First-principles data

crystal, system, method, remark, result
p(2×2) asymmetric-dimer phase of clean Si₀.₅Ge₀.₅(100), "surface Si atom (bonded to 2 Si and Ge, and to O of the adsorbate; 0.7 Å below the adsorbate-free surface's top heavy atom) beside intact adsorbed iPrOH, coverage 0.82 per nm²", r²SCAN on r²SCAN+rVV10 geometries, one random arrangement of the alloy, "Bader charge on Si in the ground state 0.29 e; final-state partial charge on Si from Bader analysis, including the charge of the core hole -0.41 e"
clean β-Si₃N₄(0001) surface, "surface Si atom (bonded to 3 N, and to I of the adsorbate; 0.4 Å below the adsorbate-free surface's top heavy atom; one of 2 alike) beside intact adsorbed SiH2I2, coverage 0.67 per nm²", r²SCAN on r²SCAN+rVV10 geometries, "the surface is metastable, as it has a lower form; at best metastable, as a reacted form is lower", "Bader charge on Si in the ground state 2.88 e; final-state partial charge on Si from Bader analysis, including the charge of the core hole 2.59 e; spread of the Si 2p3/2 initial-state shifts across like atoms (highest minus lowest) 0.07 eV"
p(2×2) asymmetric-dimer reconstruction of clean Si(100), "Si atom (in Cl2Si; bonded to 2 Cl, and to 2 Si of the surface) of the adsorbed product of the step SiCl3* → SiCl2* + Cl* (earlier: Si2Cl6 dissociates at its bond to SiCl3; SiCl3 = trichlorosilyl), coverage 0.85 per nm²", r²SCAN on r²SCAN+rVV10 geometries, the product may have lower forms, "Bader charge on Si in the ground state 1.41 e; final-state partial charge on Si from Bader analysis, including the charge of the core hole 0.54 e; extra electrons in the adsorbate's Bader volumes with the core hole relative to the ground state (overestimate of charge transfer) 1.15"